Computed values

compound & space group & theory & result \\
\hline
CuFe3Cr8S16 & P-4m2 & r2SCAN & V/N 17.5 Å³/atom \\
Cr2MnSe2S2 & F-43m & r2SCAN & B/G ratio 2.39; longitudinal sound velocity 5.22 km s⁻¹; transverse sound velocity 2.70 km s⁻¹; average elastic wave velocity vm 3.02 km s⁻¹; θD 332 K; minimum lattice thermal conductivity 0.80 W/m·K \\